Calculated properties

* Al₂O₃/Al₀.₂₅Ga₀.₇₅N(0001) interface with a nearby oxygen vacancy, 3.2 Å inside the a-Al₂O₃ layer, measured from interface 2 with the N-face (0001̄) of Al₀.₂₅Ga₀.₇₅N, site bonded to 3 Al atoms: HISS (remark: one site in one model; includes a wider rearrangement of the stack; not converged with the cell's size; a lower structure may be missing; the same calculation in HSE06 missed its lab check) trap energy E_T − E_V for the +2/+1 transition, with respect to the Al₀.₂₅Ga₀.₇₅N valence band 3.40 eV